Calculated properties

compound; method; remark; distance to the nearest Al atom (at the easiest hop's saddle) [Å]; height above the clean surface's outermost atom (at the easiest hop's saddle) [Å]; magnitude of its Hirshfeld spin moment (at the easiest hop's saddle) [μB]
single W adatom on Al(111) with Ru in a quarter of its top layer; r²SCAN+rVV10; "functionals disagree on its spin; the added element's arrangement is assumed"; 2.53; 1.90; 3.51